First-principles data

Q: What does rev-vdW-DF2 give for rhombohedral Zr2VW (R-3m) (remark: doubtful: it includes the strain energy of another functional's geometry)?
A: The formation energy is 0.18 eV per atom.